KVN2 (I41/amd); WC; calculated band gap 0.5 eV
B-type scandia, Ti on the Sc site (TiSc) (site 2 of 3), 1 out of 18; PET-OMat-S (machine-learned potential); energy of substitution 1.4 eV
IrCoNiAl<sub>3</sub> (P3m1), Ru on the Ni site (RuNi), 1 out of 6; MS-B86bl; DOS near E<sub>F</sub> (about ±0.4 eV) 0.296 states/eV per atom; spin polarisation of the electronic states near the Fermi level 29.36 %; maximum local spin moment 1.006 μB
LaRh<sub>2</sub>P<sub>2</sub> (P4/nmm), (100) facet, thickness t = 6.2 Å; vdW-DF3-opt2; work function 4.0 eV
MgRuO<sub>4</sub>, (001)-cut slab, thickness ≈ 8 Å, indexed as {101} in the underlying tetragonal cell, Se substituted for the outermost O; r²SCAN; DOS near E<sub>F</sub> (about ±0.2 eV) 0.426 states/eV per atom; spin polarisation of the electronic states near the Fermi level 28.61 %; maximum local spin moment 1.248 μB
Sr<sub>2</sub>In<sub>2</sub>O<sub>5</sub> (C2/m), (100) facet, thickness t = 14.4 Å; r2SCAN+rVV10; γ<sub>surf</sub> 0.8 J m-2
La<sub>2</sub>AuIn<sub>8</sub> (P4/mmm), Pd on the Au site (PdAu), 1 out of 4; r2SCAN+SOC; energy of substitution -0.8 eV
Mg<sub>3</sub>Y<sub>3</sub>Pt<sub>2</sub>Al (P31m); HISS; DOS near E<sub>F</sub> (about ±0.4 eV) 0.565 states/eV per atom
Ta<sub>4</sub>N<sub>5</sub> (I4/m), Sb on the Ta site (SbTa), with 25% antimony; GGA-PBEsol; DOS near E<sub>F</sub> (about ±0.4 eV) 0.280 states/eV per atom
Fr<sub>4</sub>TlBr<sub>5</sub> (I4); GGA-PBEsol (remark: without LO-TO splitting); ω<sub>max</sub>(Γ) 82 cm⁻¹
Nb<sub>2</sub>VSi<sub>2</sub> (P4/mbm); r²SCAN; a-axis length 6.506 Å; cell parameter along the c axis 3.538 Å
KNaHg<sub>2</sub>Br<sub>6</sub> (R-3), neutral Hg vacancy (VHg), 40-atom simulation cell; r²SCAN; total spin magnetic moment of the cell 2 μB; maximum local spin moment 0.139 μB